{"formula": "C8H13CuN5O7", "sg": "P-1", "xc": "r²SCAN+rVV10", "nearest neighbours (Cu–O) [Å]": 1.92}
{"formula": "CuAgGa", "sg": "P4/nmm, no. 129", "xc": "r2SCAN", "nearest neighbours (Cu–Cu) [Å]": 2.51, "nearest neighbours (Cu–Ga) [Å]": 2.54, "nearest neighbours (Ag–Ga) [Å]": 2.80}
{"formula": "CuMgZn2S4", "sg": "I-42m, no. 121", "xc": "r2SCAN", "nearest neighbours (Cu–S) [Å]": 2.29, "nearest neighbours (Zn–S) [Å]": 2.33, "nearest neighbours (Mg–S) [Å]": 2.44}
{"formula": "CaCuP", "sg": "P-6m2", "xc": "r2SCAN", "nearest neighbours (Cu–P) [Å]": 2.29, "nearest neighbours (Ca–Cu) [Å]": 3.07}
{"formula": "NaPb2MnBr8", "sg": "P2/m, no. 10", "xc": "r²SCAN+U+rVV10", "nearest neighbours (Mn–Br) [Å]": 2.62, "nearest neighbours (Na–Br) [Å]": 2.89, "nearest neighbours (Pb–Br) [Å]": 2.92}
{"formula": "Y2AlSe", "sg": "Cmcm", "xc": "r2SCAN", "nearest neighbours (Al–Al) [Å]": 2.67, "nearest neighbours (Y–Se) [Å]": 2.84}
{"formula": "Y6P5Br", "sg": "C2/m, no. 12", "xc": "r2SCAN", "nearest neighbours (Y–P) [Å]": 2.70, "nearest neighbours (Y–Br) [Å]": 3.01}
{"formula": "V3W2Mo3", "sg": "Immm", "xc": "r2SCAN", "nearest neighbours (V–Mo) [Å]": 2.65, "nearest neighbours (W–Mo) [Å]": 2.66}
{"formula": "Y2Au2Sn3", "sg": "Cmcm, no. 63", "xc": "r2SCAN", "nearest neighbours (Au–Sn) [Å]": 2.84, "nearest neighbours (Y–Au) [Å]": 3.04, "nearest neighbours (Y–Sn) [Å]": 3.19}
{"formula": "GdPt2", "sg": "Fd-3m", "xc": "r2SCAN", "nearest neighbours (Pt–Pt) [Å]": 2.71, "nearest neighbours (Gd–Pt) [Å]": 3.18}
{"formula": "KBiCu2Cl6", "sg": "R-3", "xc": "r²SCAN+rVV10", "nearest neighbours (Cu–Cl) [Å]": 2.21, "nearest neighbours (Bi–Cl) [Å]": 2.73, "nearest neighbours (K–Cl) [Å]": 3.05}
{"formula": "PtGa2Al", "sg": "Cmcm, no. 63", "xc": "r2SCAN", "nearest neighbours (Ga–Ga) [Å]": 2.49, "nearest neighbours (Pt–Al) [Å]": 2.53}
{"formula": "YAgPuS4", "sg": "Imma, no. 74", "xc": "r²SCAN+rVV10", "nearest neighbours (Ag–S) [Å]": 2.57, "nearest neighbours (Pu–S) [Å]": 2.68, "nearest neighbours (Y–S) [Å]": 2.72}
{"formula": "In2AlF5", "sg": "Cmcm", "xc": "r²SCAN+rVV10", "nearest neighbours (Al–F) [Å]": 1.79, "nearest neighbours (In–F) [Å]": 2.58}
{"formula": "Tl2MnSiS4", "sg": "C2/c, no. 15", "xc": "r²SCAN+rVV10", "nearest neighbours (Si–S) [Å]": 2.13, "nearest neighbours (Mn–S) [Å]": 2.41, "nearest neighbours (Tl–S) [Å]": 3.14}
{"formula": "Ni6RhPt", "sg": "P4/mmm, no. 123", "xc": "r2SCAN", "nearest neighbours (Ni–Ni) [Å]": 2.53, "nearest neighbours (Ni–Rh) [Å]": 2.53, "nearest neighbours (Ni–Pt) [Å]": 2.55}